Formula	Space group	Method	Remark	Bulk/shear modulus ratio	Speed of longitudinal sound waves [km s⁻¹]	Speed of sound (transverse waves) [km s⁻¹]	Debye velocity [km s⁻¹]	Debye temp. [K]	Theoretical minimum κ_L [W/(m·K)]
RhSi2	Cmce	DFT-r2SCAN	metallic, and in good metals electrons carry most of the heat	2.43	6.92	3.56	3.99	488	1.3